{"compound": "LuScN2", "space_group": "R-3m", "method": "HSE06", "E_f [eV/atom]": -1.94}
{"compound": "Tb3OsCl3", "space_group": "P21/m", "method": "r²SCAN+rVV10", "E_f [eV/atom]": -1.70}
{"compound": "Dy2(CN2)NBr", "space_group": "Cmmm", "method": "r²SCAN+rVV10", "E_f [eV/atom]": -1.56}
{"compound": "orthorhombic ZnAs", "method": "r2SCAN", "E_f [eV/atom]": -0.20}